Simulation summary

Task: estimate the DFT (PBEsol) result for monoclinic BAl$_4$Sb$_5$ (space group Cm, no. 8).
Answer: energy of formation 0.1 eV per atom

Q: What does RPA@r²SCAN give for monoclinic Sn$_3$S$_2$I$_2$ (space group C2/m, no. 12)?
A: The energy of formation is -0.6 eV per atom.

Task: estimate the DFT (PBEsol) result for LiAu5Al (space group P4/mmm).
Answer: energy of formation -0.3 eV per atom

Q: What does optB88-vdW give for tetragonal Ag$_2$BeGeO$_4$ (space group I$\bar{4}$, no. 82) (remark: doubtful: it includes the strain energy of another functional's geometry)?
A: The energy of formation is -1.5 eV per atom.

Task: estimate the r²SCAN+D3(BJ) result for WVSe3Te (space group P3m1).
Answer: energy of formation -0.6 eV per atom

Q: What does DFT (r2SCAN) give for cubic V$_3$Si?
A: The energy of formation is -0.5 eV per atom.
Experimentally, it has a formation enthalpy of -36.9 kcal/mol (298 K).

Q: What does DFT (PBEsol) give for monoclinic InScK$_2$O$_4$ (space group P2/m, no. 10)?
A: The energy of formation is -2.2 eV per atom.

Q: What does vdW-DF-C09 give for rhombohedral Rb$_4$NaNBr$_2$ (space group R$\bar{3}$m, no. 166) (remark: doubtful: it includes the strain energy of another functional's geometry)?
A: The energy of formation is -0.8 eV per atom.

Task: estimate the DFT-LDA result for rhombohedral RhLa$_2$Te (space group R$\bar{3}$m, no. 166) (remark: doubtful: it includes the strain energy of another functional's geometry).
Answer: energy of formation -1.1 eV per atom

Task: estimate the PET-OMat-S (machine-learned potential) result for TiSi3Ge4 (space group Pm).
Answer: energy of formation 0.1 eV per atom

Task: estimate the DFT (r2SCAN) result for orthorhombic BiAuKCs (space group Ama2, no. 40).
Answer: energy of formation -0.5 eV per atom

Q: What does SevenNet-l3i5 (machine-learned potential) give for orthorhombic ordered Hg$_{0.5}$Zn$_{0.5}$S (space group Pmn2$_1$, no. 31)?
A: The energy of formation is -0.5 eV per atom.